## amorphous mixed oxide of indium, gallium and zinc in the atomic proportions 10:1:1, In atom (bonded to 6 O; to 5 O without the defect; 2.80 Å from the defect) at interstitial H (charge -1; as a hydroxyl; nearest metals Ga at 2.4 Å, In at 2.8 Å, In at 3.0 Å, In at 3.1 Å and In at 3.1 Å)
DFT-r2SCAN results
remark: not checked against measurements; a learned potential made the glass; metals trap two of the electrons, and in HSE06 such forms are almost never as stable as charge +1; includes a lasting rearrangement of the glass; without the cell's charged background, about 0.2 eV higher per unit of positive charge; with the core hole its sign may differ
initial-state In 1s binding-energy shift (relative to its element's mean in the defect-free film): -0.06 eV
initial-state In 1s binding-energy shift (relative to the same atom without the defect): -0.16 eV

## amorphous In-Ga-Zn oxide (In:Ga:Zn = 4:1:1), In atom (bonded to 6 O; 2.77 Å from the defect) at interstitial H (charge -1; as a hydroxyl; nearest metals Zn at 2.3 Å, In at 2.5 Å, In at 2.6 Å, In at 2.6 Å and In at 2.8 Å)
DFT-r2SCAN results
remark: not checked against measurements; a learned potential made the glass; it may ionize in a larger cell; metals trap two of the electrons, and in HSE06 such forms are almost never as stable as charge +1; without the cell's charged background, about 0.2 eV higher per unit of positive charge; with the core hole its sign may differ
initial-state In 1s binding-energy shift (relative to its element's mean in the defect-free film): -0.01 eV
initial-state In 1s binding-energy shift (relative to the same atom without the defect): 0.37 eV

## amorphous mixed oxide of indium, gallium and zinc in the atomic proportions 5:1:6, In atom (bonded to 6 O; 2.72 Å from the defect) at an O vacancy (charge 0; the missing O was bonded to 2 In and 2 Zn; nearest metals In at 1.4 Å, Zn at 2.2 Å, Zn at 2.6 Å, Zn at 2.6 Å and In at 2.7 Å)
DFT-r2SCAN results
remark: not checked against measurements; a learned potential made the glass; with the core hole its sign may differ
initial-state In 1s binding-energy shift (relative to its element's mean in the defect-free film): 0.46 eV
initial-state In 1s binding-energy shift (relative to the same atom without the defect): 0.28 eV

## amorphous form of InGaZnO4, In atom (bonded to 6 O; 3.85 Å from the defect) at an O vacancy (charge 0; the missing O was bonded to 2 Ga and 1 Zn; nearest metals Ga at 1.6 Å, Ga at 1.6 Å, Zn at 2.0 Å, Zn at 3.8 Å and In at 3.8 Å)
DFT-r2SCAN results
remark: not checked against measurements; a learned potential made the glass; with the core hole its sign may differ
initial-state In 1s binding-energy shift (relative to its element's mean in the defect-free film): -0.17 eV
initial-state In 1s binding-energy shift (relative to the same atom without the defect): 0.00 eV

## amorphous In-Ga oxide (In:Ga = 3:1), In atom (neighbours O at 2.12, 2.12, 2.14, 2.16, 2.29 and 2.36 Å; nearest metal Ga at 3.05 Å; 3.98 Å from the defect) at an O vacancy (charge +2; the missing O was bonded to 2 In and 2 Ga; nearest metals In at 2.2 Å, Ga at 2.4 Å, In at 2.5 Å, Ga at 2.6 Å and Ga at 3.4 Å)
DFT-r2SCAN results
remark: not checked against measurements; a learned potential made the glass; includes a lasting rearrangement of the glass; without the cell's charged background, about 0.2 eV higher per unit of positive charge; with the core hole its sign may differ
initial-state In 1s binding-energy shift (relative to its element's mean in the defect-free film): -0.10 eV
initial-state In 1s binding-energy shift (relative to the same atom without the defect): 0.44 eV

## amorphous In2O3, In atom (with a share of the trapped electrons; neighbours O at 2.14, 2.22, 2.23, 2.25 and 2.32 Å; nearest metal In at 2.94 Å; 2.48 Å from the defect) at interstitial H (charge -1; as a hydroxyl; nearest metals In at 2.5 Å, In at 2.5 Å, In at 2.6 Å, In at 2.8 Å and In at 2.8 Å)
DFT-r2SCAN results
remark: not checked against measurements; a learned potential made the glass; it may ionize in a larger cell; metals trap two of the electrons, and in HSE06 such forms are almost never as stable as charge +1; includes a lasting rearrangement of the glass; without the cell's charged background, about 0.2 eV higher per unit of positive charge; with the core hole its sign may differ
initial-state In 1s binding-energy shift (relative to its element's mean in the defect-free film): 0.21 eV
initial-state In 1s binding-energy shift (relative to the same atom without the defect): 0.16 eV

## amorphous mixed oxide of indium, gallium and zinc in the atomic proportions 3:1:1, In atom (bonded to 6 O; 3.46 Å from the defect) at an O vacancy holding one H (charge -1; as H on metal; the missing O was bonded to 2 In and 2 Zn; nearest metals Ga at 1.6 Å, In at 1.6 Å, Zn at 2.1 Å, Ga at 3.2 Å and Zn at 3.4 Å)
DFT-r2SCAN results
remark: not checked against measurements; a learned potential made the glass; it may ionize in a larger cell; metals trap two of the electrons, and in HSE06 such forms are almost never as stable as charge +1; without the cell's charged background, about 0.2 eV higher per unit of positive charge; with the core hole its sign may differ
initial-state In 1s binding-energy shift (relative to its element's mean in the defect-free film): 0.12 eV
initial-state In 1s binding-energy shift (relative to the same atom without the defect): -0.09 eV

## amorphous mixed oxide of indium, gallium and zinc in the atomic proportions 3:1:2, In atom (neighbours O at 2.06, 2.08, 2.08, 2.19 and 2.52 Å; nearest metal In at 3.01 Å; 2.3 Å from the defect) at an O vacancy (charge +2; the missing O was bonded to 1 In and 3 Zn; nearest metals Zn at 2.2 Å, In at 2.3 Å, Zn at 2.5 Å, Zn at 2.5 Å and Zn at 3.4 Å)
DFT-r2SCAN results
remark: not checked against measurements; a learned potential made the glass; without the cell's charged background, about 0.2 eV higher per unit of positive charge; with the core hole its sign may differ
initial-state In 1s binding-energy shift (relative to its element's mean in the defect-free film): 0.80 eV
initial-state In 1s binding-energy shift (relative to the same atom without the defect): 0.80 eV